{"compound": "breaking of the Ge-O bond in a cluster model of GeO2, GeCl2(OH)-OGeH3, by HF with H3O⁺ participation in the aqueous phase", "system": "extra explicit H2O: 3, etchant: 1 mol/L, preassociated, mechanism: associative", "method": "r²SCAN-D4/SMD//B3LYP-D4", "remark": "this method missed its lab check", "complexation free energy at 25 °C (reactant complex minus separated reactants) [kJ/mol]": 25.1, "Gibbs free energy of the first transition state (Ge-F bond formation and H transfer) relative to the separated reactants at 25 °C [kJ/mol]": 39.9, "ΔG of the first intermediate (adduct) vs. separated reactants at 25 °C [kJ/mol]": 24.4, "Gibbs free energy change from the separated reactants to the second intermediate, an adduct, at 25 °C [kJ/mol]": 15.7, "Gibbs energy ΔG of the post-reactive complex relative to the reactants at infinite separation (25 °C) [kJ/mol]": 20.9}
{"compound": "joint attack of aqueous HF and H3O⁺ on cluster-modeled low-k organosilicate (Si(CH3)(OH)2-OSiH3) with Si-O bond rupture", "system": "extra explicit H2O: 3, etchant: 1 mol/L, preassociated, mechanism: associative", "method": "r²SCAN-D4/SMD//B3LYP-D4", "remark": "this method missed its lab check", "complexation free energy at 25 °C (reactant complex minus separated reactants) [kJ/mol]": 21.5, "ΔG(separated reactants → TS1) for Si-F formation with 3 H transfers at 25 °C [kJ/mol]": 60.7, "ΔG of the first intermediate (adduct) vs. separated reactants at 25 °C [kJ/mol]": 26.6, "ΔG(separated reactants → TS2) at 25 °C (H transfer) [kJ/mol]": 49.4, "Gibbs free energy change from the separated reactants to the second intermediate, an adduct, at 25 °C [kJ/mol]": 49.8, "Gibbs energy ΔG of the post-reactive complex relative to the reactants at infinite separation (25 °C) [kJ/mol]": 8.1}